RbNa₂Al₄Ti₆N₁₃ (P3m1, no. 156); r2SCAN+rVV10; elongation ratio of the Wulff shape 1; fraction of the Wulff shape covered by the predominant {hkl} family 60 %; formation energy at a particle size of 5 nm -1.398 eV atom⁻¹; ECS sphericity 0.72